Computed values

## gaseous TaI5⁺, doublet, rearranged, cation of: tantalum pentaiodide
ωB97X-D3(BJ) results
d_min(Ta–I): 2.523 angstrom